PBE0@PBE run on Ga4Al2P5As (space group Pmm2), -1% uniaxial strain along [010] finished: calculated bandgap = 2.66 eV